DFT results

LDA gives Sc2LuLaO6 (space group P-3m1) an effective mass of electrons of 0.94 m_0.
LDA predicts that Hf5Li (space group P-62m) (remark: doubtful: it includes the strain energy of another functional's geometry) has a formation energy per atom of 0.2 eV/atom.